Simulation summary

Li$_3$LaI$_6$ [C2/m] by PBE0 → E$_g$^PBE0 4.76 eV